Computed values

1. Li4Ga4Al2SnGe [Cm]: PBE (remark: doubtful: it includes the strain energy of another functional's geometry) mixing energy relative to Li2Ga2AlGe and Li2Ga2AlSn in the P1 structure 3.136 meV/atom
2. SrAl4(100) slab [I4/mmm], 8.9 Å slab: PBE+D3(BJ) (remark: doubtful: it includes the strain energy of another functional's geometry) E_surf 1.06 J m⁻²